[LDA] La₅Ge₂Sb (Fmmm, orthorhombic), germanium-site indium (In_Ge) (site 2 of 2), 1 in 8: density of states within about 0.4 eV of the Fermi level = 1.089 states/eV per atom
[PET-OMat-S (machine-learned potential)] MgScAu₂ (Fm3̄m, cubic): volume = 18.7 Å³ per atom
[PBEsol+DMFT] Mn4GeS8 (R-3m), neutral Mn vacancy (site 1 of 2), 26-atom cell: largest lasting moment of a d shell in the paramagnet = 3.976 μB, largest instantaneous moment of a d shell = 4.091 μB
[PBEsol] Ti₂Ir₃Pt₃ (Pmmm, orthorhombic), neutral iridium on the platinum site (Ir_Pt) (next to 6 Ir, 2 Pt and 4 Ti), 32-atom cell, from the pure elements: formation energy = 0.07 eV
[r2SCAN+rVV10] Cu₁₀Sn₃ (P6₃/m, hexagonal), copper-site silver (Ag_Cu) (site 2 of 4), 1 in 20: substitution energy = 0.37 eV
[r2SCAN] CdHg2Te3 (Cc), (010) surface, 13.8 Å film: electron affinity = 4.37 eV
[TM] Mg₂Cd₃Se₃Te₂ (112̄0) (R3m, rhombohedral), 6.6 Å film (remark: doubtful: it includes the strain energy of another functional's geometry): surface energy = 0.39 J/m²
[OFR2] LaNi₃Si₂ (P6₃/mmc, hexagonal): density of states within about 0.4 eV of the Fermi level = 0.640 states/eV per atom
[r2SCAN] HfZr₃SeTe₇ (Pm, monoclinic): density of states within about 0.4 eV of the Fermi level = 0.202 states/eV per atom
[HSE06] Sc2PdAu (P4/mmm), (110) surface, 7.0 Å film (remark: doubtful: it includes the strain energy of another functional's geometry): surface energy = 1.21 J/m²
[HSE06] SrHOBr (P63mc), (11-20) surface, 4.1 Å film: ionization potential = 7.25 eV
[r2SCAN] HfBi₂Sb (Cmc2₁, orthorhombic): density of states within about 0.4 eV of the Fermi level = 0.462 states/eV per atom, shear modulus (Hill average) = 35.13 GPa, Young's modulus (Hill average) = 90.26 GPa, energy of mixing from HfBi3 and HfSb3 in the Cmcm structure = -0.209 meV/atom, Poisson's ratio (Hill average) = 0.285, longitudinal speed of sound in a polycrystal = 3.241 km/s
[MACE-MPA-0 (machine-learned potential)] Co₄Pt₅Ni₄ (I4/m, tetragonal): volume = 13.0 Å³ per atom
[PBEsol+DMFT] CrRh₂ (0001) (P6₃/mmc, hexagonal), 19.1 Å film: largest lasting moment of a d shell in the paramagnet = 0.299 μB, largest instantaneous moment of a d shell = 2.095 μB, mass enhancement of the quasiparticles = 1.271
[HSE06] Ti₅Pt₅Ge₃Si₂ (R3m, rhombohedral), titanium-site hafnium (Hf_Ti) (site 5 of 5), 20% Hf: computed widest gap near the Fermi level = 1.656 eV, computed gap between filled and empty levels = 1.656 eV
[SCAN+rVV10] Mg₆Ga₅Al (001) (Immm, orthorhombic), 19.2 Å film (remark: doubtful): density of states within about 0.2 eV of the Fermi level = 0.377 states/eV per atom
[DD-RSH-CAM] Mg₂PdO₄ (Cmmm, orthorhombic), oxygen-site sulfur (S_O) (4-fold site), 3.12% S: computed widest gap near the Fermi level = 4.152 eV, computed gap between filled and empty levels = 4.152 eV
[r2SCAN+rVV10] SrFeRhAs2 (I-4m2), (100) surface, 7.9 Å film: density of states within about 0.2 eV of the Fermi level = 0.403 states/eV per atom, spin polarisation near the Fermi level = 32.95 %, largest spin moment on one atom = 2.509 μB
[TASK] LaTaO4 (Cmc21), C substituting for O (site 1 of 4), 12.5% C: net spin moment of the cell = 2 μB, largest spin moment on one atom = 0.831 μB
[HSE06] Pt₆Ni₂Al (100) (C2/m, monoclinic), 8.1 Å film: density of states within about 0.2 eV of the Fermi level = 0.313 states/eV per atom, spin polarisation near the Fermi level = -13.49 %, largest spin moment on one atom = 1.454 μB
[PBEsol+SOC] cubic Y₂O₃, yttrium-site vanadium (site 1 of 2), 1 in 16: net spin moment of the cell = 2 μB, largest spin moment on one atom = 1.825 μB, largest orbital moment on one atom, in size = 0.248 μB
[PBEsol] Y₃Pt₂Ni (P2₁/m, monoclinic): density of states within about 0.4 eV of the Fermi level = 0.638 states/eV per atom
[BEEF-vdW] stephanite (Ag₅SbS₄), antimony-site lead (Pb_Sb), 1 in 4 (remark: doubtful: it includes the strain energy of another functional's geometry): substitution energy = 0.18 eV
[PBEsol] K₂Mg₃SiP₄ (C2, monoclinic), magnesium-site antimony (Sb_Mg) (site 1 of 3), 1 in 9: substitution energy = 3.12 eV